DFT results

hcp Co (space group P63/mmc) / GGA-PBEsol / magnetic moment per atom: 1.58 μB per atom [observed: saturation moment per atom 1.72 μB (bulk)]
TlAlPAs (space group R3m) / PET-OMat-S (machine-learned potential) / minimum optical phonon frequency ω_min at the Γ point (imaginary modes negative): 52.46 cm⁻¹
PbBe3O4 (space group P-62c) / GGA-PBE / V/N: 10.6 Å^3/atom
Li₇NbO₆ (space group R3) / GGA-PBE / V/N: 9.4 Å^3/atom